We ran DFT (PBEsol) on Sc5FeSe6 (P-31m) (remark: not the ground state) and found that its elastic stiffness c13 is 80.34 GPa, its elastic stiffness c33 is 151.2 GPa, its elastic stiffness c44 is 74.14 GPa, its maximum local spin moment is 2.602 Bohr magnetons, its isotropic Poisson ratio (VRH) is 0.280 and its longitudinal sound velocity vl (polycrystalline) is 5.232 km s⁻¹.